DFT results

Crystal	Symmetry	Case	Theory	Result
indium monophosphide	F-43m, no. 216	copper on the indium sublattice at the In-core 90° Shockley partial dislocation, Burgers vector 1/6⟨112⟩, line along ⟨110⟩, glide plane (111), core structure: glide set, with the double-period reconstruction, one defect per 16.7 Å of line	r2SCAN	shortest interatomic distance to Cu at the core in charge state 0 2.22 Å; Löwdin Q(Cu), core site, charge state 0 0.70 e; distance of the lowest-energy site from the dislocation core centre, charge state 0 3.6 Å; ΔV/V (Voronoi) of its most favorable site in the clean core (q = 0) 8.8 %
aluminum monophosphide	F-43m, no. 216	copper on the aluminum sublattice at the Al-core 30° Shockley partial dislocation, Burgers vector 1/6⟨112⟩, line along ⟨110⟩, glide plane (111), core structure: glide set, with its core atoms paired along the line, one defect per 15.5 Å of line	r2SCAN	d_min(Cu–X) in bulk, X = any neighboring atom, charge state -1 2.31 Å; Löwdin partial charge of Cu in the bulk for the -1 charge state 0.86 e; local magnetic moment of Cu in the bulk host, charge state -1 (Hirshfeld partitioning) 0.32 μB